DFT results

Formula & Space group & Functional & Result \\
\hline
monoclinic Rb$_{2}$NaRhI$_{4}$Br$_{2}$ & C2/m & DFT-PBEsol & calculated minimum direct energy gap 1.401 eV \\
orthorhombic Nb$_{2}$WMo & Pmmm & vdW-DF2 & bulk modulus B 200 GPa \\